DFT results

| Crystal | Symmetry | Theory | Shear modulus [GPa] | Young's modulus [GPa] |
|---|---|---|---|---|
| MgNi2O5 | No. 63 | r2SCAN | 34 | 90 |